At the PBE level, ScGaGe (P63/mmc) shows a volume per atom of 18.4 Å^3/atom.
At the PBEsol+D3 level, Mg3Cd4SeTe6 (Cm) (-2% biaxial strain in the (001) plane) shows a volume per atom of 31.3 Å^3/atom.